[r²SCAN+rVV10] hcp Ru(0001) under a graphene monolayer, slab cell with in-plane area A = 101 Å^2: average Ru-C bonding distance, added atoms to substrate atoms = 2.45 angstrom